Calculated properties

CaGePtSi2 (I4mm), (100) face, 10.7 Å film by HSE06 (remark: doubtful: it includes the strain energy of another functional's geometry) => surface energy 0.92 J/m2
N3Ti2V (P2_1/m), (010) face, 5.9 Å film by r²SCAN (remark: doubtful: it includes the strain energy of another functional's geometry) => surface energy 2.79 J/m2
Y8Ti (I4/mmm), (101) surface, 8.8 Å film by r2SCAN+D3(BJ)-ATM+SOC (remark: doubtful: it includes the strain energy of another functional's geometry) => surface energy 1.15 J/m2
AsHgP (R3m), (11-20) face, 5.2 Å film by MACE-MPA-0 (machine-learned potential) => surface energy 0.24 J/m2
O3PbSn (R-3c), (11-20) face, 11.6 Å film by GGA-PBEsol => surface energy 1.10 J/m2
CsRbSbTl (Imm2), (010) face, 12.4 Å film by GGA-PBEsol => surface energy 0.19 J/m2
Au3BiInSb (P2_1/m), (010) face, 4.1 Å film by AM05 (remark: doubtful: it includes the strain energy of another functional's geometry) => surface energy 0.60 J/m2
BaBiCu (I4_1md), (110) face, 10.0 Å film by MACE-MPA-0 (machine-learned potential) => surface energy 0.45 J/m2